DFT results

Mn3GaB (Pm-3m) was studied in r2SCAN, where its largest atom-resolved magnetic moment equals 3.03 μB, its magnetisation μ$_{0M}$ equals 1.72 T, its absolute DOS spin polarization at E$_{F}$ equals 16 % and its min(E$_{non}$-FM) − E$_{FM}$ equals 54 meV per magnetic atom. ZrBr$_{2}$Cl$_{2}$ (#65) was studied in the Bethe-Salpeter equation (on r2SCAN's bands), where its lowest singlet exciton binding energy from the Bethe–Salpeter equation equals 0.850 eV, its energy of the first bright exciton relative to the lowest singlet exciton equals 280 meV, its total oscillator strength f$_{tot}$ of the first bright exciton equals 0.12 per nm³, its oscillator strength of the first bright exciton along its strongest polarization direction equals 0.4 per nm³ and its singlet–triplet exchange splitting of the lowest exciton equals 32.2 meV. Within PBE, from the optical spectrum, Zn$_{3}$Ba$_{2}$Se (#166) (wavelength: 633, thickness: 10) is found to have an ω$_{p}$,intra of 4.06 eV. Pt$_{3}$Lu$_{5}$ (#193) was studied in r2SCAN, where its electron group velocity at the Fermi surface equals 2.91 10⁵ m/s. Within r2SCAN, MoTl$_{2}$O$_{2}$F$_{4}$ (#8) is found to have a mass density of 6.78 g cm⁻³, a formation energy ΔE$_{cp}$ relative to the most competing phases of -31 meV per atom and a cohesive energy (E$_{coh}$) of 4.38 eV atom⁻¹. Er$_{4}$Pb$_{4}$SrSe$_{11}$ (#12) was studied in PBEsol, where its atomic volume equals 27.3 Å³ per atom. Within r2SCAN, CuTbS$_{2}$ (#14) (remark: 4f levels left out) is found to have a calculated energy band gap of 1.49 eV. Within an independent-particle absorption spectrum (r2SCAN, shifted to G0W0's gap), MgAgF$_{5}$ (#15) (gap: G0W0, wavelength: 589, thickness: 500) is found to have a calculated absorption onset offset E$_{onset}$ − E$_{g}$ of 0.08 eV, a 589 nm refractive index of 1.66 and a birefringence (λ = 589 nm) of 0.354. Within r2SCAN+rVV10, for the best-conducting or the mean polarisation, Ta$_{2}$InSe$_{4}$ (#44) (remark: above a zero of ε1 at 0.84 eV that is too damped to count) is found to have a ħω_p of the lowest plasmon (most conductive polarisation or polarisation average) of 19.37 eV. OsCrTa$_{2}$ (#225) was studied in PBEsol, where its smallest principal value of the phonon-limited resistivity tensor at 300 K equals 7.86 μΩ cm, its electrical resistivity anisotropy ratio (max/min) equals 1.00, its phonon-limited electrical resistivity at 77 K from the Ziman formula equals 0.93 μΩ cm, its temperature coefficient of the phonon-limited resistivity at 300 K equals 0.38 % per K, its Drude scattering time τ at 300 K equals 39.6 fs and its plasma frequency (PBEsol) equals 3.96 eV. Within r2SCAN, YFeIr (Imma) is found to have a current polarization (j_↑ − j_↓)/(j_↑ + j_↓) of 9 %, a smallest unscreened plasma frequency for any polarisation direction of 3.79 eV, a maximum plasma frequency over all directions of 4.00 eV, a resistivity–mean free path product of 14.9 10⁻¹⁶ Ω m², a resistivity–mean free path product along the most favorable axis of 13.5 10⁻¹⁶ Ω m² and a product of bulk resistivity and mean free path along the least favourable axis of 16.5 10⁻¹⁶ Ω m². TeO2 (Pnma) was studied in r2SCAN+rVV10, where its min ω$_{opt}$(Γ) equals 11 1/cm and its highest Γ-point phonon frequency including LO–TO splitting equals 807 1/cm.